Calculated properties

MACE-MPA-0 (machine-learned potential) predicts that cubic Cu2 Pd1 Pt1 in Fm-3m (remark: without LO-TO splitting) has an ω_max(Γ) of 195 cm^-1.

HSE06 gives trigonal Cs1 Ir1 O2 in P-3m1 an elastic modulus C33 of 240.3 GPa, an elastic modulus C44 of 17.02 GPa and a Poisson's ratio (Hill) of 0.306.